Calculated properties

## N3NbTiV in #44, (100)-plane biaxial strain: +4.5%, cell clamped out of plane
DFT-LDA results
nearest-neighbor distance averaged over all atoms: 2.111 Å
minimum first-shell distance around Ti: 2.066 Å
distance from Ti to its farthest first-shell neighbor: 2.201 Å

## Al2O6PbZr in #123, at 4 GPa
PET-OMAD-S (machine-learned potential) results
average volume per atom: 9.9 Å^3/atom

## Sr2FeVO6 in P4/mmm
r2SCAN meta-GGA results
magnetic moment per atom: 0.39 μ_B/atom

## ClSbTa in #156, at 8 GPa
PBE+D3(BJ) results
average volume per atom: 19.3 Å^3/atom

## CoPtCu4 in R-3m
GGA-PBEsol results
average volume per atom: 14.4 Å^3/atom

## N5Nb3Zr2 in #166
PET-OMAD-S (machine-learned potential) results
bulk elastic modulus: 263 GPa

## ordered Zn0.5Hg0.5S0.5Te0.25Se0.25 in #6, -0.5% (001) biaxial strain
GGA-PBE results
E_strain: 0.378 meV per atom
average in-plane stress (tensile positive): -0.408 GPa

## TiPtSe2Te2, sheet, +4% uniaxial strain along a shortest lattice vector
PET-OMAD-S (machine-learned potential) results
E_strain: 8.456 meV per atom
uniaxial stress (tension positive): 1.886 N/m

## Fe3Pt2 in #123, spin-restricted
GGA-PBEsol results
lattice parameter a: 2.598 Å
unit-cell parameter c: 17.83 Å
density ρ: 15.39 g/cm3
nearest-neighbor distance averaged over all atoms: 2.534 Å

## α-cesium chloride in #221, -0.75% (110) biaxial strain
HSE06@PBE results
computed band gap Eg: 6.30 eV
expt.: unstrained CsCl (Pm-3m): band gap = 8.3 eV

## ordered In0.2Ga0.6Al0.2P in #160, +1.5% (0001) biaxial strain
GGA-PBEsol results
computed lowest direct band-gap energy E_dir: 1.031 eV

## Ti2Ag in I4/mmm
r2SCAN meta-GGA results
remark: without LO-TO splitting
highest phonon wavenumber at q = 0 (without LO–TO splitting): 297 cm^-1